Compound & Space group & Method & Result \\
\hline
cubic Ba$_2$IrNiO$_6$ & Fm$\bar{3}$m, cubic & vdW-DF-C09 & volume 13 Å³/atom \\
CsLiZnO2 & I-4m2 & MACE-MPA-0+D3(BJ) (machine-learned potential) & elastic constant C44 11.77 GPa; Poisson's ratio (Hill average) 0.266; longitudinal speed of sound in a polycrystal 3.927 km/s; transverse speed of sound in a polycrystal 2.217 km/s; elastic Debye temperature 296.3 K \\
rhombohedral Cd$_6$ZnSe$_3$Te$_4$ & R3m, rhombohedral & HSEsol & volume 30 Å³/atom \\
orthorhombic ScAl$_2$Si & Cmcm, orthorhombic & PET-MAD-S 1.6 (machine-learned potential) & volume 17 Å³/atom \\